DFT results

Compound  Space group  Theory  Theoretical bandgap [eV]
NbK2I2Br4  C2/m, #12  r²SCAN+rVV10  0.51
Ti5CN4  R-3m, #166  HSE06  0.00
CeNa2CsI6  R3, #146  HSE06  4.19
HfSrN2  I-42d, #122  r²SCAN  2.70
BaSrMgSbAs  Cmc21  HSE06  1.25
Ga4Fe3Hf2  Fmmm, #69  r²SCAN  0.00
Pt5IrRh4  P-1, #2  r²SCAN  0.00
AuAg2Br6  P2_1/c, #14  r²SCAN+rVV10  0.00